Computed values

Crystal, Space group, System, Functional, Remark, Result
argutite (germania), -, substitutional Fe on the Ge site, r²SCAN with HSE06 band edges, less sure for a partly filled d or f shell; the host's gap may be too narrow; this method missed its lab check, ε(0/+1) − Ev 0.78 eV; donor ionization energy (0/+1) 2.97 eV; acceptor ionization energy (-1/0) 2.17 eV; Ec − ε(-1/0) 1.59 eV
hexagonal lanthana, "P-3m1, No. 164", "substitutional Hf on the La site, net spin 0 μB at charge +1 and 1 μB at charge 0, in a metastable form at charge +1", HISS, a lower state was found; one charge is never the lowest (negative U); this method missed its lab check, ε(0/+1) − Ev 5.45 eV; donor ionization energy (0/+1) 0.44 eV
magnesium aluminate spinel, "Fd-3m, No. 227", substitutional Zr on the Al site, HSE06, less sure for a partly filled d or f shell; the host's gap may be too narrow; this method missed its lab check, ε(0/+1) − Ev 5.73 eV; donor ionization energy (0/+1) 1.45 eV; acceptor ionization energy (-1/0) 6.69 eV; Ec − ε(-1/0) 0.49 eV
wurtzite GaN, P63mc, "Al on Ga's site next to interstitial H, net spin 1 μB at charge 0 and 0 μB at charge -1", HISS, one charge is never the lowest (negative U); the pair isn't bound at some charges; this method missed its lab check, acceptor ionization energy (-1/0) 2.26 eV; Ec − ε(-1/0) 1.80 eV
tetragonal ordered AlSb0.5As0.5, "P-4m2, No. 115", "Au interstitial defect, an ordered alloy", DD-RSH-CAM, "a lower state may be missing; spin-orbit coupling matters here, and is left out; less sure for a partly filled d or f shell; this method missed its lab check", ε(-1/+1) − Ev 1.14 eV; Ec − ε(-1/+1) 0.28 eV
CuAu-ordered Ga0.5Al0.5As, "P-4m2, No. 115", "substitutional Re on the Ga site, an ordered alloy", G0W0 from r²SCAN + r²SCAN relaxation energies, "spin-orbit coupling matters here, and is left out; less sure for a partly filled d or f shell; not converged with the cell's size; not checked against measurements", ε(0/+1) − Ev 0.71 eV
rhombohedral BTO, "R3m, No. 160", N interstitial defect, HSE06, a lower state may be missing; an unsure finite-size correction; the host's gap is unsure; this method missed its lab check, ε(+3/+5) − Ev 0.83 eV; Ec − ε(+3/+5) 3.33 eV
cubic ordered In0.25Al0.75As, "P-43m, No. 215", "Pd interstitial defect, an ordered alloy", G0W0 from r²SCAN + r²SCAN relaxation energies, a lower state may be missing; less sure for a partly filled d or f shell; not converged with the cell's size; not checked against measurements, ε(0/+1) − Ev 0.16 eV
low quartz (silica), -, "complex of substitutional B on the Si site and substitutional Ge on the Si site, net spin 1 μB at charge -2 and 0 μB at charge -3, in a metastable form at charge -3", HISS, one charge is never the lowest (negative U); the pair isn't bound at some charges; an unsure charge correction; this method missed its lab check, ε(-3/-2) − Ev 7.89 eV; Ec − ε(-3/-2) 1.09 eV
rutile tin dioxide, "P4_2/mnm, No. 136", "substitutional S on the O site, net spin 0 μB at charge +6 and 1 μB at charge +5, in a metastable form at charge +5", DD-r²SCAN, it has rearranged away from the named sites; one charge is never the lowest (negative U); the same atoms are lower as another defect; an unsure charge correction, ε(+5/+6) − Ev 2.28 eV; Ec − ε(+5/+6) 1.71 eV
luzonite Ga3AlAs4, P-43m, "C on Ga's site, an ordered alloy", G0W0 from r²SCAN + r²SCAN relaxation energies, not converged with the cell's size; not checked against measurements, ε(0/+1) − Ev 1.26 eV; acceptor ionization energy (-1/0) 1.42 eV
cubic ordered Ga0.25Al0.75P, "P-43m, No. 215", "substitutional Sr on the Ga site, an ordered alloy", G0W0 from r²SCAN + r²SCAN relaxation energies, not converged with the cell's size; not checked against measurements, acceptor ionization energy (-1/0) 0.73 eV
4H-silicon carbide, -, "complex of a C antisite on the Si site and a Si vacancy, on the hexagonal site of Si and the quasi-cubic site of Si, net spin 0 μB at charge 0 and 1 μB at charge -1, in a metastable form at charge -1", r2SCAN, the spin is unsure; may be a broken-symmetry spin state; this method missed its lab check, acceptor ionization energy (-1/0) 1.17 eV; Ec − ε(-1/0) 1.44 eV
2H-molybdenum ditelluride, "P6_3/mmc, No. 194", substitutional Ir on the Mo site, DD-RSH-CAM, "spin-orbit coupling matters here, and is left out; less sure for a partly filled d or f shell", ε(0/+1) − Ev 0.33 eV; donor ionization energy (0/+1) 0.81 eV; acceptor ionization energy (-1/0) 0.74 eV; Ec − ε(-1/0) 0.40 eV
sapphire (aluminum oxide), -, "complex of substitutional Y on the Al site and substitutional Zr on the Al site, in its lowest form at each charge", HSE06, not checked against measurements, "ε(0/+1) − Ev 6.01 eV; pressure coefficient of ε(+1/0) − EV 14 meV/GPa; pressure coefficient of the (+1/0) transition level relative to the conduction band, as depth below the CBM 37 meV/GPa"
HfSiO4, I41/amd, interstitial As, DD-RSH-CAM, a lower state may be missing; this method missed its lab check, ε(+1/+3) − Ev 4.84 eV; Ec − ε(+1/+3) 4.05 eV; ε(-1/+1) − Ev 5.25 eV; Ec − ε(-1/+1) 3.64 eV; ε(-3/-1) − Ev 6.25 eV; Ec − ε(-3/-1) 2.64 eV